We ran DD-PBE0 on HSE06 geometries on the nitrogen-sodium pair (N_O–Na_Mg) in magnesium oxide (MgO) (charge -1, spin 1/2, about C4v symmetry, nucleus: Na with 5 O at 2.19 to 2.22 Å and 1 N at 2.21 Å, part of the defect, 2.21 Å from the atom with the most spin) (remark: the isotropic part lacks core polarization) and found that its isotropic part of the sodium-23 hyperfine tensor is 34.2 MHz and its b(²³Na) [A∥ = a + 2b] is 10.9 MHz.